Calculated properties

Within r²SCAN, the Nb-W compound NbW in P4/nmm is found to have a volume of 16.8 Å³ per atom. Within GGA-PBEsol, the Zr-Li-Cu compound Zr4LiCu in Cmmm is found to have a volume of 19.1 Å³ per atom. Within r²SCAN, TiSiC2 in P3m1 (-3% uniaxial strain along [0001]) is found to have a volume of 11.5 Å³ per atom. the Hf-In compound Hf3In in Fmmm was studied in vdW-DF3-opt1, where its volume equals 21.2 Å³ per atom. Within GGA-PBEsol, the Zr-Ag-In compound Zr6AgIn in Pm-3 is found to have a volume of 21.0 Å³ per atom. Within r²SCAN, ordered GaP0.6Sb0.4 in R3m (under biaxial strain of +1% in the (11-20) plane) is found to have a volume of 23.9 Å³ per atom. N2O in Pnma (at 4 GPa) was studied in PBEsol+D3(BJ), where its volume equals 11.7 Å³ per atom. Within HISS, the Sr-Pt-Al compound Sr2PtAl in R3m (+1% axial strain in the [11-20] direction) is found to have a volume of 34.5 Å³ per atom. Na2TaBiO6 (sodium tantalum bismuth oxide) in R3 (at 8 GPa) was studied in PET-MAD-S 1.6 (machine-learned potential), where its volume equals 11.8 Å³ per atom. Within r²SCAN, the Ru-Al-Sn compound Ru4AlSn3 in Im-3m is found to have a volume of 15.7 Å³ per atom. Cs2PbH4 (cesium lead hydride) in I4/mmm was studied in revTPSS, where its volume equals 24.3 Å³ per atom. the Au-Al compound AuAl in P6/mmm was studied in SCAN, where its volume equals 18.6 Å³ per atom.